r2SCAN's bands with HSE06's correction to the gap (with spin-orbit coupling) gives NbTl₃S₄ (I-43m, no. 217) (temperature: 600, doping: 21) a computed E_g with SOC (negative values indicate band overlap) of 2.71 eV.
r2SCAN's bands with HSE06's correction to the gap (with spin-orbit coupling) predicts that TiAg₃TlSe₄ (P-43m, no. 215) has a computed E_g with SOC (negative values indicate band overlap) of 2.08 eV.